Computed values

We ran r2SCAN+rVV10//rev-vdW-DF2 on RuF₅* dissociation to RuF₄* + F* at the (0001) surface of ruthenium (remark: this method puts whole depositions too far uphill) and found that its ΔE of reaction with adsorbates at infinite separation is -0.39 eV. We ran RPBE on r2SCAN+rVV10 geometries on one Zn atom on free-standing pristine monolayer 1H-WS2 (remark: the same calculation in r2SCAN+rVV10 missed its lab check) and found that its binding energy at the most stable site, relative to the free atom (positive = bound) is -0.13 eV and its relative energy of the permeation transition state (reference: isolated atom) is 7.38 eV. We ran a collision-limit estimate on r2SCAN-D4//PBE0-D3(BJ) on the gas-phase reaction AlH2(SiH3) → AlH2 + SiH3 (remark: not checked against measurements) and found that its log10 of the upper limit to the high-pressure-limit rate constant (s⁻¹) at 200 °C is -13.1, its log10 of the upper limit to the high-pressure-limit rate constant (s⁻¹) at 300 °C is -7.9 and its log10 of the upper limit to the high-pressure-limit rate constant (s⁻¹) at 400 °C is -4.3. We ran PBEsol on HSE06 geometries on C on O's site next to a vacancy of O in monoclinic HfO2 [P21/c] (charge +1, spin 1/2, on the O site with 4 Hf at a mean 2.20 Å and the O site with 3 Hf at a mean 2.08 Å, about C1 symmetry, nucleus: O with 4 Hf at 2.13 to 2.31 Å, 2.65 Å from the atom with the most spin) (remark: this charge is never the stable one) and found that its isotropic part of the ¹⁷O hyperfine tensor is -26.0 MHz, its ¹⁷O dipolar hyperfine coupling T (A∥ = a_iso + 2T) is -12.3 MHz and its site spin magnetisation (Voronoi-cell integration) is 0.080 electrons.